Calculated properties

Formula; Symmetry; Theory; Remark; Bulk modulus [GPa]; measured
Ru3RhSn8; P422; DFT (PBEsol); -; 134; -
tetragonal Pd₄Zr₃As₄; I4̄2m; PET-OMAD-S (machine-learned potential); -; 110; -
Au4Te2SeS; Cm; DFT (PBEsol); -; 49; -
PdFe8; I4/mmm; DFT (PBEsol); -; 168; -
Zr4N2TeSe; P-6m2; MACE-MPA-0 (machine-learned potential); -; 159; -
Ca2MgO3; P-3m1; PBEsol+D3(BJ); -; 132; -
monoclinic Zn₃PI₃; Pm; DFT (PBEsol); -; 29; -
monoclinic Mg₆TeS₅; Cm; DFT (PBEsol); -; 53; -
cubic BiIrTi; F4̄3m; r2SCAN meta-GGA; -; 152; -
monoclinic HgMnSr₂O₂Se₂; Cm; PET-OMat-S (machine-learned potential); -; 50; -
MgGeO3; R32; DFT (PBEsol); -; 185; MgGeO3 (ilmenite, R-3): bulk modulus 187 GPa (cubic-anvil XRD)
SnPb2S2I2; C2/m; PET-MAD-S 1.6 (machine-learned potential); -; 20; -
cubic GaAuCa₂; Fm3̄m; HSE06 hybrid DFT; -; 44; -
orthorhombic Co₂ZnMg₂O₅; Imm2; MACE-MPA-0 (machine-learned potential); -; 122; -
SiGeS2Se2; Imma; HSE06+D3(BJ); -; 22; -
tetragonal Al₂ZnV; I4̄m2; PET-OMat-S (machine-learned potential); -; 113; -
cubic AlIrRuHf; F4̄3m; rev-vdW-DF2; -; 221; -
monoclinic Pd₂Co₃Fe; P2/m; DFT (PBEsol); -; 211; -
In2BP3; Imm2; MACE-MPA-0+D3(BJ) (machine-learned potential); -; 75; -
cubic SnCa₆Se₂S₆; Fm3̄m; rev-vdW-DF2; -; 49; -
SnGeSTe; Cm; SevenNet-0 (machine-learned potential); doubtful: it relaxed to a cell whose proportions differ from the given one's by over 8%; 24; -
HfZrCN; P4/mmm; DFT (PBEsol); -; 263; -
monoclinic Hg₄SSe₃; Cm; DFT (PBEsol); -; 53; -
rhombohedral AgPdC₂; R3̄m; HSE06 hybrid DFT; -; 161; -